Simulation summary

the reaction Ru(cod)(CO)3* → Ru(cod)(CO)2* + CO* on Ru(0001) precovered with 7.5 CO per nm², 1.59 nm² cell, cod: 1,5-cyclooctadiene; r²SCAN+rVV10//rev-vdW-DF2 (remark: the same calculation in rev-vdW-DF2 missed its lab check on clean surfaces' barriers; the clean surface's value is doubtful); energy of the transition state less that on the clean surface, both relative to the gas: 0.58 eV